ZrFeSb (space group P63mc) | r²SCAN+SOC | D(E) averaged from about 0.2 eV below to about 0.2 eV above EF 0.404 states/eV per atom | maximum site-projected spin moment 1.808 μ_B | maximum on-site orbital magnetic moment (absolute value) 0.043 μ_B
Ir1 La1 Pd1 (space group Imma) | HISS+SOC | D(E) averaged from about 0.2 eV below to about 0.2 eV above EF 0.415 states/eV per atom